First-principles data

Ba3Ag4Sn2 intermetallic (space group C2/m) by PBEsol → shortest distance between two atoms 2.723 Å
La3Bi2Se (lanthanum bismuth selenide), (10-10)-oriented slab, thickness ≈ 12 Å, indices referred to the ordered cell by optPBE-vdW → work function 3.5 eV
NbTi2Mo2S10 (space group Cm), neutral Ti vacancy (site 2 of 2), 30-atom cell by HSE06+D3(BJ) (remark: doubtful: the cell, or its vacuum, may be too small for this result) → density of states within about 0.4 eV of the Fermi level 0.226 states/eV per atom
ZrMoCr2C2 (zirconium molybdenum chromium carbide) (space group P4mm) by PBEsol → bulk modulus 261 GPa
Nb2WSi3C6 (space group P3m1), Ge atom occupying a C lattice site (Ge_{C}) (site 1 of 6), 1 in every 24 substituted by HSE06 → density of states within about 0.4 eV of the Fermi level 0.200 states/eV per atom
ScAlSe2Te (space group Imm2) by PBEsol → elastic Debye temperature 262.1 K
CsRbK4Br6 (cesium rubidium potassium bromide) (space group C2/m) by LDA → electron effective mass 0.36 electron masses
Al6P3AsSb2 (space group P3m1), neutral P on the As site (P_{As}), pure-element reservoirs, 48-atom supercell by HSE06 → formation energy -0.1 eV
calcium nitride fluoride (space group Fd-3m) by HSE06 → lattice constant a 9.966 Å, density 3.037 g/cm³, mean distance to the nearest neighbour 2.441 Å, shortest distance between two atoms 2.386 Å
Au4Cu3Zn intermetallic (space group C2/m), Pd atom occupying a Cu lattice site (Pd_{Cu}) (next to 8 Au and 4 Zn), 1 in every 12 substituted by PET-OMat-S (machine-learned potential) → substitution energy -0.4 eV
B4PAs2Sb (space group Cm), (010) surface plane, film thickness 6.8 Å by EV93 → electron affinity 4.4 eV
NpSbSe (space group P4/nmm) by PBEsol → density of states within about 0.4 eV of the Fermi level 2.029 states/eV per atom, spin polarisation near the Fermi level 89.27 %, largest spin moment on one atom 3.526 μB
Y4SiGeS2 (space group I-4m2), (100) surface plane, film thickness 11.3 Å by HSE06 (remark: doubtful: it includes the strain energy of another functional's geometry) → surface energy 0.8 J/m²
Hf4BC3 (space group Pm-3m) by r2SCAN → lattice constant a 4.676 Å
Li2Hf3ZrN6 (lithium hafnium zirconium nitride) (space group Cm) by r2SCAN (remark: doubtful) → electron effective mass 0.66 electron masses
Ga6As5Sb (space group Pmm2), neutral Sb on the As site (Sb_{As}) (site 2 of 3), supercell size: 24 atoms by RS-DDH → computed widest gap near the Fermi level 0.714 eV, computed gap between filled and empty levels 0.714 eV